Computed values

## W(110) (clean surface), reaction HfCp(NMe2)3 → C11H22HfN3* + H* (by C-H scission; HfCp(NMe2)3 = (cyclopentadienyl)tris(dimethylamido)hafnium) at a full inhibitor layer of isopropanol (bound by iPrOH → C3H7O* + ½ H2; 4.0 per nm²), less one molecule per cell,, 1.48 nm² supercell, gas pressure 10 Pa
transition-state theory on optB88-vdW//r2SCAN+rVV10 results
remark: not checked against measurements; a structure isn't fully relaxed; an unconfirmed saddle; with estimated vibrations
log10(k$_{rev}$/s⁻¹) at 250 °C: 7.9